Simulation summary

According to HSE, an Au atom occupying a Si lattice site in α-quartz SiO2 (energetically preferred configuration in each charge state) (remark: depends on the cell's size; not checked against measurements) has a rate of change with pressure of E_T − E_V for the (0/-1) level of 70 meV/GPa and a pressure coefficient of the depth of the (0/-1) charge transition level below the conduction band edge of 35 meV/GPa.